CuInSn2 (P4/mmm, No. 123) / AM05 (remark: doubtful) / avg. Fermi velocity v_F: 9.579 10⁵ m/s
ScZrRuIr (F-43m, No. 216) / hybrid DFT (HSE06) (remark: doubtful) / avg. Fermi velocity v_F: 4.203 10⁵ m/s
RuPt3 (P4/mmm) / DFT (LDA) / avg. Fermi velocity v_F: 3.929 10⁵ m/s
TaNbC (P3m1, No. 156) / DFT (r2SCAN) (remark: doubtful) / avg. Fermi velocity v_F: 3.825 10⁵ m/s
Ir3Rh (Pm-3m) / DFT (PBEsol) (remark: doubtful) / avg. Fermi velocity v_F: 5.760 10⁵ m/s
RuCuZn2 (R-3m, No. 166) / optPBE-vdW / avg. Fermi velocity v_F: 4.740 10⁵ m/s
Ba2PtSi (Amm2) / SG4 (remark: doubtful) / avg. Fermi velocity v_F: 3.151 10⁵ m/s
TaRh (P4/nmm, No. 129) / hybrid DFT (HSE06) (remark: doubtful) / avg. Fermi velocity v_F: 4.490 10⁵ m/s
AgZn2Ga (P4/mmm, No. 123) / DFT (r2SCAN) (remark: doubtful) / avg. Fermi velocity v_F: 10.59 10⁵ m/s
ScRu2Bi (Fm-3m) / rev-vdW-DF2 (remark: doubtful) / avg. Fermi velocity v_F: 2.456 10⁵ m/s
MgSc2Ir (P4/mmm) / HSE03 (remark: doubtful) / avg. Fermi velocity v_F: 4.880 10⁵ m/s
IrRh (Pmmn, No. 59) / LDA (VWN) (remark: doubtful) / avg. Fermi velocity v_F: 4.562 10⁵ m/s
La2IrAg (R-3m, No. 166) / SG4 / avg. Fermi velocity v_F: 4.017 10⁵ m/s
Li2CdSb (Fm-3m, No. 225) / DFT (PBEsol) (remark: doubtful) / avg. Fermi velocity v_F: 9.817 10⁵ m/s
CdBiSb (P3m1) / DFT (PBEsol) (remark: doubtful) / avg. Fermi velocity v_F: 7.935 10⁵ m/s
LaYNiCu (Amm2, No. 38) / DFT (LDA) (remark: doubtful) / avg. Fermi velocity v_F: 3.100 10⁵ m/s